First-principles data

Zn3HgSe4 (space group No. 42), Amm2 order
functional: PBEsol+D3(BJ)
remark: doubtful: it includes the strain energy of another functional's geometry
ΔE relative to the Pmm2 configuration: -2.271 meV atom⁻¹